Calculated properties

We ran r²SCAN on CeAuGe (space group #186) and found that its ΔHf is -0.91 eV/atom.